Calculated properties

[HSE06] Y3Ru2Pb [P4/mmm] (remark: without LO-TO splitting): highest Γ-point phonon frequency = 218 cm^-1
[MACE-MPA-0 (machine-learned potential)] Ta3TiW2Pt2 [I4mm] (remark: without LO-TO splitting): highest Γ-point phonon frequency = 236 cm^-1